crystal  case  functional  remark  Ru 3d5/2 core-level shift with respect to the substrate line [eV]
clean RuAl(110)  surface Ru atom (bonded to H, 6 Al and 4 Ru, and to C and Ga of the adsorbate; 0.2 Å above the adsorbate-free surface's top heavy atom) beside intact adsorbed GaEt3, adsorbate coverage of 1.00 per nm²  RPBE ΔSCF on r2SCAN+rVV10 geometries  its lab check passed, but had no case like this; partly dissociated, with a bond stretched by over 18%; at best metastable, as a reacted form is lower  0.11